First-principles data

According to LAK on r2SCAN geometries, an In atom (bonded to 4 O; 3.07 Å from the defect) at an O vacancy holding one H (charge +1; as H on metal; the missing O was bonded to 2 In, 1 Ga and 1 Zn; nearest metals Ga at 1.8 Å, Zn at 2.0 Å, In at 2.5 Å, In at 3.1 Å and In at 3.7 Å) in low-density non-crystalline InGaZnO4 (mass density 5.24 g/cm³) (remark: such values missed their lab check, which had only other elements; a learned potential made the glass) has a ¹¹⁵In C_Q of -175 MHz.